{"compound": "La8RhAu5", "space_group": "I-4", "method": "r2SCAN", "occupation n_5d per La atom": 2.2, "EF-referenced center of mass of the occupied La 5d partial DOS [eV]": -1.95, "occupation n_4f per La atom": 0.2, "EF-referenced center of mass of the occupied La 4f partial DOS [eV]": -1.98, "occupation n_4d per Rh atom": 8.3, "EF-referenced center of mass of the occupied Rh 4d partial DOS [eV]": -2.82}
{"compound": "SbCl5", "space_group": "P21/c", "method": "r2SCAN+rVV10", "occupation n_5s per Sb atom": 1.3, "VBM-referenced center of mass of the occupied Sb 5s partial DOS [eV]": -10.27, "occupation n_5p per Sb atom": 2.2, "occupation n_3p per Cl atom": 5.3, "VBM-referenced center of mass of the occupied Cl 3p partial DOS [eV]": -1.60}
{"compound": "CdPo", "space_group": "F-43m", "method": "r2SCAN+rVV10", "occupation n_4d per Cd atom": 10, "EF-referenced center of mass of the occupied Cd 4d partial DOS [eV]": -8.53, "occupation n_6p per Po atom": 5.0, "EF-referenced center of mass of the occupied Po 6p partial DOS [eV]": -1.98}
{"compound": "In2Ag5F12", "space_group": "C2/m", "method": "r2SCAN", "occupation n_2p per F atom": 5.6, "VBM-referenced center of mass of the occupied F 2p partial DOS [eV]": -4.22}
{"compound": "Al4IrRhSc2", "space_group": "Amm2", "method": "r2SCAN", "occupation n_3d per Sc atom": 1.7, "EF-referenced center of mass of the occupied Sc 3d partial DOS [eV]": -2.14, "occupation n_4d per Rh atom": 8.5, "EF-referenced center of mass of the occupied Rh 4d partial DOS [eV]": -2.93, "occupation n_5d per Ir atom": 8.2, "EF-referenced center of mass of the occupied Ir 5d partial DOS [eV]": -3.12}
{"compound": "Ir3La3Si", "space_group": "C2/m", "method": "r2SCAN", "occupation n_3p per Si atom": 2.7, "EF-referenced center of mass of the occupied Si 3p partial DOS [eV]": -3.92}
{"compound": "PaNa2Po3", "space_group": "C2/m", "method": "r2SCAN+rVV10", "occupation n_6d per Pa atom": 2.4, "VBM-referenced center of mass of the occupied Pa 6d partial DOS [eV]": -3.07, "occupation n_5f per Pa atom": 1.8, "VBM-referenced center of mass of the occupied Pa 5f partial DOS [eV]": -0.53, "occupation n_6p per Po atom": 4.6, "VBM-referenced center of mass of the occupied Po 6p partial DOS [eV]": -2.08}
{"compound": "ZrSc2O", "space_group": "Cmmm", "method": "r2SCAN", "occupation n_3d per Sc atom": 1.7, "EF-referenced center of mass of the occupied Sc 3d partial DOS [eV]": -1.60, "occupation n_4d per Zr atom": 3.0, "EF-referenced center of mass of the occupied Zr 4d partial DOS [eV]": -1.12, "occupation n_2p per O atom": 4.9, "EF-referenced center of mass of the occupied O 2p partial DOS [eV]": -6.12}
{"compound": "BiTi3", "space_group": "Cmcm", "method": "r2SCAN", "occupation n_3d per Ti atom": 3.0, "EF-referenced center of mass of the occupied Ti 3d partial DOS [eV]": -1.29, "occupation n_6s per Bi atom": 1.6, "EF-referenced center of mass of the occupied Bi 6s partial DOS [eV]": -12.17, "occupation n_6p per Bi atom": 3.8, "EF-referenced center of mass of the occupied Bi 6p partial DOS [eV]": -4.03}
{"compound": "ZrSbP3O12", "space_group": "R3c", "method": "r2SCAN", "occupation n_4d per Zr atom": 1.7, "VBM-referenced center of mass of the occupied Zr 4d partial DOS [eV]": -3.87, "occupation n_5s per Sb atom": 0.6, "VBM-referenced center of mass of the occupied Sb 5s partial DOS [eV]": -10.37, "occupation n_5p per Sb atom": 1.1, "VBM-referenced center of mass of the occupied Sb 5p partial DOS [eV]": -6.92}
{"compound": "Al6PtNi5", "space_group": "Cmmm", "method": "r2SCAN", "occupation n_3d per Ni atom": 9.0, "EF-referenced center of mass of the occupied Ni 3d partial DOS [eV]": -2.33, "occupation n_5d per Pt atom": 9.1, "EF-referenced center of mass of the occupied Pt 5d partial DOS [eV]": -4.88, "occupation n_3p per Al atom": 2.4, "EF-referenced center of mass of the occupied Al 3p partial DOS [eV]": -4.70}
{"compound": "KLiMg2Br6", "space_group": "C2/c", "method": "r2SCAN+rVV10", "occupation n_3p per K atom": 6.0, "VBM-referenced center of mass of the occupied K 3p partial DOS [eV]": -11.58, "occupation n_4p per Br atom": 5.7, "VBM-referenced center of mass of the occupied Br 4p partial DOS [eV]": -1.21}
{"compound": "Bi2FeInO6", "space_group": "R3", "method": "r2SCAN+U", "occupation n_5s per In atom": 0.5, "VBM-referenced center of mass of the occupied In 5s partial DOS [eV]": -5.23, "occupation n_5p per In atom": 0.7, "VBM-referenced center of mass of the occupied In 5p partial DOS [eV]": -3.79, "occupation n_2p per O atom": 5.0, "VBM-referenced center of mass of the occupied O 2p partial DOS [eV]": -2.46}
{"compound": "Ni(H2PO2)2·6H2O", "space_group": "C2/c", "method": "r2SCAN+rVV10", "occupation n_2p per O atom": 5.1, "VBM-referenced center of mass of the occupied O 2p partial DOS [eV]": -4.11}
{"compound": "C12H11HgI2N3O2", "space_group": "P-1", "method": "r2SCAN+rVV10", "occupation n_5d per Hg atom": 9.9, "VBM-referenced center of mass of the occupied Hg 5d partial DOS [eV]": -6.75, "occupation n_2p per C atom": 2.6, "VBM-referenced center of mass of the occupied C 2p partial DOS [eV]": -5.51, "occupation n_2p per O atom": 4.4, "VBM-referenced center of mass of the occupied O 2p partial DOS [eV]": -4.15}
{"compound": "Sc2GeSi", "space_group": "P21/m", "method": "r2SCAN", "occupation n_3p per Si atom": 3.1, "EF-referenced center of mass of the occupied Si 3p partial DOS [eV]": -3.16}
{"compound": "PrK2Br5", "space_group": "Pnma", "method": "r2SCAN+rVV10", "occupation n_3p per K atom": 6.0, "VBM-referenced center of mass of the occupied K 3p partial DOS [eV]": -11.70, "occupation n_5d per Pr atom": 1.7, "occupation n_4p per Br atom": 5.5, "VBM-referenced center of mass of the occupied Br 4p partial DOS [eV]": -1.12}
{"compound": "PbLiRbBr4", "space_group": "P21/m", "method": "r2SCAN+rVV10", "occupation n_4p per Rb atom": 6.0, "VBM-referenced center of mass of the occupied Rb 4p partial DOS [eV]": -9.41, "occupation n_6s per Pb atom": 2.0, "VBM-referenced center of mass of the occupied Pb 6s partial DOS [eV]": -6.36, "occupation n_6p per Pb atom": 1.3, "occupation n_4p per Br atom": 5.6}
{"compound": "FeKH4P4O14", "space_group": "P-1", "method": "r2SCAN+U+rVV10", "occupation n_3p per P atom": 1.1, "VBM-referenced center of mass of the occupied P 3p partial DOS [eV]": -5.45, "occupation n_2p per O atom": 5.0, "VBM-referenced center of mass of the occupied O 2p partial DOS [eV]": -2.90}
{"compound": "PaCsO3", "space_group": "Pm-3m", "method": "r2SCAN", "occupation n_5p per Cs atom": 5.9, "VBM-referenced center of mass of the occupied Cs 5p partial DOS [eV]": -6.32, "occupation n_6d per Pa atom": 1.6, "VBM-referenced center of mass of the occupied Pa 6d partial DOS [eV]": -2.86, "occupation n_5f per Pa atom": 1.5, "VBM-referenced center of mass of the occupied Pa 5f partial DOS [eV]": -1.61}
{"compound": "CaNaI3", "space_group": "P-6c2", "method": "r2SCAN+rVV10", "occupation n_5p per I atom": 5.7, "VBM-referenced center of mass of the occupied I 5p partial DOS [eV]": -1.22}
{"compound": "Sc5Mg2Ni2Pd", "space_group": "P4/mbm", "method": "r2SCAN", "occupation n_3d per Sc atom": 1.9, "EF-referenced center of mass of the occupied Sc 3d partial DOS [eV]": -1.66, "occupation n_3d per Ni atom": 8.9, "EF-referenced center of mass of the occupied Ni 3d partial DOS [eV]": -2.28, "occupation n_4d per Pd atom": 9.3, "EF-referenced center of mass of the occupied Pd 4d partial DOS [eV]": -3.67}
{"compound": "Ca2AgO6As", "space_group": "Cmc21", "method": "r2SCAN", "occupation n_2p per O atom": 5.1, "VBM-referenced center of mass of the occupied O 2p partial DOS [eV]": -2.05}
{"compound": "Sn2Ir3Sr", "space_group": "P6/mmm", "method": "r2SCAN", "occupation n_5d per Ir atom": 8.3, "EF-referenced center of mass of the occupied Ir 5d partial DOS [eV]": -2.38, "occupation n_5s per Sn atom": 1.4, "EF-referenced center of mass of the occupied Sn 5s partial DOS [eV]": -8.46, "occupation n_5p per Sn atom": 2.8, "EF-referenced center of mass of the occupied Sn 5p partial DOS [eV]": -3.98}
{"compound": "AlPtLa2", "space_group": "Amm2", "method": "r2SCAN", "occupation n_5d per La atom": 2.1, "EF-referenced center of mass of the occupied La 5d partial DOS [eV]": -1.76, "occupation n_4f per La atom": 0.1, "EF-referenced center of mass of the occupied La 4f partial DOS [eV]": -1.56, "occupation n_5d per Pt atom": 8.9, "EF-referenced center of mass of the occupied Pt 5d partial DOS [eV]": -3.48}
{"compound": "C9H12BNO4", "space_group": "P21", "method": "r2SCAN+rVV10", "occupation n_2p per C atom": 2.8, "VBM-referenced center of mass of the occupied C 2p partial DOS [eV]": -4.31, "occupation n_1s per H atom": 0.6, "VBM-referenced center of mass of the occupied H 1s partial DOS [eV]": -5.76, "occupation n_2p per B atom": 1.3, "VBM-referenced center of mass of the occupied B 2p partial DOS [eV]": -4.77}
{"compound": "Sc3MgCa3Se8", "space_group": "R-3m", "method": "r2SCAN", "occupation n_3d per Sc atom": 1.7, "occupation n_4p per Se atom": 5.1, "EF-referenced center of mass of the occupied Se 4p partial DOS [eV]": -3.93}
{"compound": "C12H12CrO6", "space_group": "R3", "method": "r2SCAN+rVV10", "occupation n_3d per Cr atom": 5.2, "VBM-referenced center of mass of the occupied Cr 3d partial DOS [eV]": -1.22, "occupation n_1s per H atom": 0.6, "VBM-referenced center of mass of the occupied H 1s partial DOS [eV]": -6.14, "occupation n_2p per C atom": 2.5, "VBM-referenced center of mass of the occupied C 2p partial DOS [eV]": -5.64}
{"compound": "NiDyGe3", "space_group": "Cmmm", "method": "r2SCAN", "occupation n_5d per Dy atom": 2.3, "EF-referenced center of mass of the occupied Dy 5d partial DOS [eV]": -2.96, "occupation n_3d per Ni atom": 8.9, "EF-referenced center of mass of the occupied Ni 3d partial DOS [eV]": -2.61, "occupation n_4s per Ge atom": 1.4, "EF-referenced center of mass of the occupied Ge 4s partial DOS [eV]": -9.21}
{"compound": "C12H15N3S2", "space_group": "Cc", "method": "r2SCAN+rVV10", "occupation n_2p per C atom": 2.8, "VBM-referenced center of mass of the occupied C 2p partial DOS [eV]": -5.04, "occupation n_1s per H atom": 0.7, "VBM-referenced center of mass of the occupied H 1s partial DOS [eV]": -5.29, "occupation n_2p per N atom": 3.5, "VBM-referenced center of mass of the occupied N 2p partial DOS [eV]": -4.74}
{"compound": "AlSr3K3P4", "space_group": "P63mc", "method": "r2SCAN+rVV10", "occupation n_3p per K atom": 6.0, "VBM-referenced center of mass of the occupied K 3p partial DOS [eV]": -14.27, "occupation n_3p per Al atom": 2.0, "occupation n_3p per P atom": 4.7, "VBM-referenced center of mass of the occupied P 3p partial DOS [eV]": -1.11}
{"compound": "Cu2La2AsO2Se", "space_group": "P4mm", "method": "r2SCAN", "occupation n_4s per As atom": 1.7, "EF-referenced center of mass of the occupied As 4s partial DOS [eV]": -10.94, "occupation n_4p per As atom": 4.0, "EF-referenced center of mass of the occupied As 4p partial DOS [eV]": -2.70, "occupation n_2p per O atom": 4.6, "EF-referenced center of mass of the occupied O 2p partial DOS [eV]": -3.58}